Computed values

uncovered (110) face of molybdenum, C atom (in C4H9S; bonded to 2 H and 2 C; the higher in binding energy of 2 such) of reacted BuSH (split into C4H9S (on Mo) and H (on Mo)), adsorbate coverage of 0.89 per nm²
functional: r²SCAN ΔSCF on r²SCAN+rVV10 geometries
remark: not checked against measurements; other products may be lower
core-level C 1s binding-energy shift (relative to C bonded to 2 H and 2 C in gaseous BuSH, 1.52 and 1.53 Å from its heavy neighbours, after adding the adsorbate-free surface's work function): -0.97 eV
initial-state part of the C 1s shift (relative to C bonded to 2 H and 2 C in gaseous BuSH, 1.52 and 1.53 Å from its heavy neighbours, after adding the adsorbate-free surface's work function): 0.90 eV
final-state (screening) part of the C 1s shift (relative to C bonded to 2 H and 2 C in gaseous BuSH, 1.52 and 1.53 Å from its heavy neighbours, after adding the adsorbate-free surface's work function): -1.87 eV

aqueous [BiF2(OH)(H2O)2], distorted square pyramidal, singlet
functional: B3LYP-D4/C-PCM with no outer waters
O-H bond length of the most positive H: 0.971 Å
zero-point energy: 162.5 kJ/mol
coordination number of Bi: 5

clean (110) facet of W, MoO2Cl2 adsorbed on a full inhibitor layer of bis(dimethylamino)dimethylsilane (bound by SiMe2(NMe2)2 → SiC4H12N* + C2H6N*; 1.3 per nm²), 1.48 nm² surface unit cell, gas-phase pressure of 10 Pa
functional: transition-state theory on rev-vdW-DF2//r²SCAN+rVV10
remark: not checked against measurements; with estimated vibrations
log10 of the equilibrium fractional coverage by the intact molecule, ignoring reactions (400 °C): 0.0

gas-phase ion-pair formation e⁻ + SbCl2(SMe) → SbCl2⁺ + SMe⁻ + e⁻
functional: r²SCAN-D4//ωB97X-D3(BJ)
remark: not checked against measurements
thermochemical threshold energy at 0 K: 9.09 eV

zincite (zinc oxide), bismuth-on-zinc substitution, ground-state configuration in each charge state
functional: DD-r²SCAN
remark: not checked against measurements
transition level above valence band (+3/+2): 0.37 eV
pressure coefficient of the transition level's height above the valence band (+3/+2): -33 meV/GPa
pressure coefficient of the transition level's depth below the conduction band (+3/+2): 49 meV/GPa

gaseous AlMe(NiPr2), name: (diisopropylamido)(methyl)aluminium
functional: ωB97M-V//ωB97X-D3(BJ)
Al 3p share of the extra electron's orbital in the relaxed anion: 40 %
Al 3s share of the extra electron's orbital in the relaxed anion: 36 %
C 2p share of the extra electron's orbital in the relaxed anion: 9 %
share of the extra electron's orbital in the relaxed anion that lies outside the free atoms' occupied shells: 6 %
root-mean-square radius of the extra electron's orbital in the relaxed anion: 2.1 Å

amorphous multicomponent oxide with In, Ga and Zn cations in a mole ratio of 1:1:2, O atom (neighbours Zn at 1.92 Å (which has 5 O), Ga at 2.06 Å (6 O), Zn at 2.08 Å (4 O), In at 2.12 Å (6 O)), defect-free quenched configuration #2, spectral broadening 1 eV, measured ZnO peak used as the energy calibration standard
functional: r²SCAN with a full core hole
remark: not checked against measurements; a learned potential made the glass
peak cross-section of the O K-edge absorption (1st of 3 peaks): 1.11 Mb
peak cross-section of the O K-edge absorption (2nd of 3 peaks): 0.93 Mb
peak cross-section of the O K-edge absorption (3rd of 3 peaks): 0.45 Mb

H migration toward the interior of Al₃Sc at its Al/Sc-terminated (111) facet, H overlayer of areal density 10.3 nm⁻² (9 atoms per cell), most weakly held atom penetrating from its optimal site on the surface to its optimal site no more than 2.15 Å beneath it, remainder left adsorbed
functional: RPBE on rescaled rev-vdW-DF2 geometries
remark: not checked against measurements; the saddle leads to a state with another adatom moved
overall barrier (without zero-point energy): 0.58 eV

fcc Cu(111) / bcc Mo(110) junction, stack given from the bottom upwards, 11:9 matched surface cells, coherency strain up to 1%, azimuthal misorientation 5° between successive crystals' close-packed rows
functional: RPBE
remark: the same calculation in r2SCAN missed its lab check; an idealized interface
work of adhesion (between the lower Cu and the upper Mo): 2.86 J/m²

a-AlOF, ligand transfer F* + TiCl4 → Cl* + TiFCl3, which hands Cl to a top Al atom (originally bonded to 4 F and 2 O), lateral cell area of 1.39 nm²
functional: RPBE//r²SCAN+rVV10
remark: not checked against measurements; one site of one small amorphous model; the starting site has a lower form
adsorption energy before reaction (negative if bound): -0.09 eV
reaction energy (from the separated reactants to the adsorbed products, before desorption): 1.07 eV
reaction energy (from the separated reactants to the separated products, in the surface's lowest form found): 0.18 eV

rutile cell of 12 TiO₂ formula units with 2 Ti replaced with Dy and 1 O atom removed, energetically preferred among sampled configurations, mechanically free, P1 structure
functional: DD-PBE0 on r²SCAN+rVV10 geometries
remark: not checked against measurements; the rutile cell is partly reconstructed; the rutile cell can't hold a distortion that may lower it; 4f levels left out
calculated band gap: 3.61 eV

InGaZnO₄ (amorphous), reaction Ga-O + HF → Ga-F + H-O of one molecule with one Ga-O bond, for cleavage of one 1.89 Å bond chosen for its low final-state energy, with attack on Ga bound to 5 O and the leaving O bridging 2 Ga and 1 Zn at 96° and 149° to the cleaved bond
functional: r²SCAN+rVV10
remark: this method missed its lab check on reaction energies; a learned potential made the glass; other bonds change too; the search is unsure in glasses with a metal; the molecule falls apart with no barrier; the attacked bond doesn't fully break
reaction energy (from the free gas and the empty glass, negative if favourable): -1.50 eV

wurtzite Al₀.₆₇Sc₀.₃₃N doped with 8.33% B on the cation sites, (0001) thin film, in-plane biaxial strain 0%, one Al₂₈Sc₁₆B₄N₄₈ quasirandom supercell, homogeneous ferroelectric switching along the path through the planar h-BN-like configuration
functional: DFT-LDA
remark: the same calculation in r2SCAN+rVV10 missed its lab check; real films switch at far lower fields
intrinsic coercive field from the path's steepest slope (forward): 17.7 MV/cm
intrinsic coercive field from the path's steepest slope (backward): 22.5 MV/cm

adlayer of CoCp on Co/Si-terminated CoSi(100), simulation cell of 1.56 nm² in the surface plane
functional: rev-vdW-DF2
remark: a forced packing, past saturation
work function (5.1 per nm²): 4.28 eV
mean Bader charge per adsorbate (5.1 per nm²): -0.29 e

excess Li atom dissolved in OSG (SiCOH) with 1 methyl : 3 Si, defect charge +1, EF at mid-gap, mean over cells (lowest-energy site in each)
functional: r²SCAN+rVV10 on r²SCAN geometries
remark: not checked against measurements; the glass is a bond-switching model
solution energy (against bulk Li): -1.56 eV
solution energy (against a free Li atom): -3.18 eV

amorphous HfO2 with 6.7 OH per nm², pyrrole adsorbed, 1.19 nm² cell, gas at 10 Pa
functional: transition-state theory on optB88-vdW//r²SCAN+rVV10
remark: not checked against measurements; one patch of a glass that a learned potential made
log10 of the equilibrium fractional coverage by the intact molecule, ignoring reactions (250 °C): -4.8

isolated neutral Cd–Hf diatomic system, lowest-energy electronic solution found, vs. two non-interacting atoms
functional: scalar-relativistic PBE0
remark: not checked against measurements
interaction energy (0.4 Å apart): 7745.6 eV
interaction energy (0.45 Å apart): 5345.9 eV
interaction energy (0.5 Å apart): 3768.8 eV
interaction energy (0.6 Å apart): 2025.2 eV
interaction energy (0.7 Å apart): 1156.7 eV
interaction energy (0.8 Å apart): 676.0 eV

dissociative electron attachment to gas-phase InCl(NH₂)₂ yielding Cl⁻ and In(NH₂)₂
functional: r²SCAN-D4//ωB97X-D3(BJ)
remark: not checked against measurements
thermochemical threshold energy at 0 K: 0.38 eV

adsorbed CH₃NCH₂ on β-phase Mo₂N(001) with a mixed Mo–N termination
functional: optB88-vdW//rev-vdW-DF2
remark: the same calculation in rev-vdW-DF2 missed its lab check
adsorption energy (negative if bound): -2.44 eV
formation energy (against CH4(g), NH3(g) and H2(g)): 0.61 eV

diamond-cubic Ge (space group Fd-3m), interstitial F, in its lowest form at each charge
functional: HSE
isotropic principal value of the elastic dipole (positive if it expands the crystal) (charge -1, Fermi level at the valence band top): 2.8 eV

clean anatase TiO₂(101) surface, etch step SOCl2(g) → Cl (on 1 Ti) + SOCl (on 1 O and 1 Ti) (SOCl2 breaking its S-Cl bond), periodic slab with a lateral area of 1.16 nm²
functional: r²SCAN+rVV10
remark: charges from the smooth valence density
total Bader charge of the atoms that came from the gas (at the transition state): -0.10 e
total Bader charge of the atoms that came from the gas (with the products adsorbed): 0.10 e

the gas-phase reaction MoCl5(NMe2) → MoCl5 + NMe2
functional: a collision-limit estimate on r²SCAN-D4//PBE0-D3(BJ)
remark: not checked against measurements; the program warned about an electronic state
log10 of an upper bound on the high-pressure rate constant in s⁻¹ (200 °C): 3.0
log10 of an upper bound on the high-pressure rate constant in s⁻¹ (300 °C): 5.8
log10 of an upper bound on the high-pressure rate constant in s⁻¹ (400 °C): 7.9

bixbyite indium oxide, molybdenum-on-indium substitution, charge +3, on the In site with 6 O at 2.13 to 2.23 Å, atom: O with 1 Mo at 1.86 Å and 3 In at 2.36 to 2.44 Å, 1.9 Å from the defect
functional: r²SCAN ΔSCF
remark: such values missed their lab check
core-level O 1s binding-energy shift (relative to the perfect crystal): 1.93 eV
initial-state part of the O 1s shift (relative to the perfect crystal): 2.27 eV
final-state (screening) part of the O 1s shift (relative to the perfect crystal): -0.34 eV

the reaction C2H4* → CH2CH* + H* on Ni(111)
functional: RPBE//rev-vdW-DF2
activation barrier from the adsorbed reactant: 0.70 eV
energy of the transition state relative to the gas-phase reactant: 0.46 eV

gas-phase reaction TiI2 → TiI + I
functional: a collision-limit estimate on PBE0-D3(BJ)
remark: not checked against measurements
log10 of an upper bound on the high-pressure rate constant in s⁻¹ (200 °C): -21.4
log10 of an upper bound on the high-pressure rate constant in s⁻¹ (300 °C): -14.8
log10 of an upper bound on the high-pressure rate constant in s⁻¹ (400 °C): -10.2

low quartz (silica), magnesium-on-silicon substitution next to a tin-on-silicon substitution, total magnetic moment 0 μB for q = 0 and 1 μB for q = -1
functional: HSE
remark: it has rearranged away from the named sites; a lower electronic state was found; one vibration describes it poorly; such values missed their lab check
Huang Rhys factor (charge 0, from the geometry of charge -1): 110
effective phonon energy (charge 0, along the 0/-1 configuration coordinate): 27 meV
Huang Rhys factor (charge -1, from the geometry of charge 0): 180
effective phonon energy (charge -1, along the 0/-1 configuration coordinate): 19 meV
emission width at 0 K (electron capture at charge 0): 0.53 eV

Si(100)-(2×1) with one H on each dimer atom and adsorbed CO, coverage 0.85 per nm², reacted: its C on 2 Si, inserted into a surface bond, and in the surface 1 Si-Si bond opened
functional: r²SCAN+rVV10
remark: not checked against measurements; other products may be lower
reactive adsorption energy from the gas (negative if exothermic): -0.31 eV

α-Al₂O₃(0001) bearing 15.3 bridging OH groups per nm², after uptake of 0.7 HCl per nm², lateral cell area of 1.37 nm²
functional: r²SCAN+rVV10
highest occupied level of the slab (relative to vacuum): -6.65 eV
lowest unoccupied level of the slab (relative to vacuum): -1.24 eV

cyclo[C(CH₂CH₃)(Si)CHCHCHCH] adsorbate on the Si-terminated (111) surface of NiSi₂
functional: optB88-vdW//rev-vdW-DF2
remark: the same calculation in rev-vdW-DF2 missed its lab check
formation energy (against CH4(g), SiH4(g) and H2(g)): 6.30 eV

N₂H₄(a) → NH₂NH(a) + H(a) on the Cu(111) facet
functional: rev-vdW-DF2
remark: not checked against measurements
reaction energy (each species adsorbed separately): 0.06 eV

gaseous NEt2, name: diethylaminyl radical
functional: ωB97M-V//ωB97X-D3(BJ)
change in the cation's energy on relaxing from the neutral's geometry (the cation is rearranged): -4.14 eV
change in the anion's energy on relaxing from the neutral's geometry: -0.11 eV

interstitial H atom close to the interface of HfO₂/SiO₂ with Si₀.₇₅Ge₀.₂₅(001) pseudomorphically strained to Si, 0.6 Å into the amorphous SiO2 from interface 4, the lower (001) face of Si0.75Ge0.25 against SiO2, bonded to 2 Si at charge +1, bonded to 1 Si at charge -1
functional: HSE
remark: one site in one model; a lower state of another sort isn't counted; its depth differs with its charge; this method missed its lab check; includes rebonding
vertical level above valence band of Si0.75Ge0.25 (charge 0 to +1): 0.01 eV
relaxation energy after the vertical transition (charge 0 to +1): 0.07 eV
mass-weighted displacement ΔQ between the charge states (+1/0): 7.4 amu^½ Å